Computed values

Compound  System  Theory  Remark  Activation barrier with respect to the separately adsorbed reactants [eV]
reaction Rh(acac)(CO)2* + O* → Rh(CH3C(O)CHC(CH2)O)(CO)2* + OH* on Rh(100)  acac: acetylacetonate  optB88-vdW//rev-vdW-DF2  the same calculation in rev-vdW-DF2 missed its lab check  0.99
elementary step CCCH2O* + O* → CCCHO* + OH* on Ir(100)  -  r2SCAN+rVV10//rev-vdW-DF2  the same calculation in rev-vdW-DF2 missed its lab check  1.33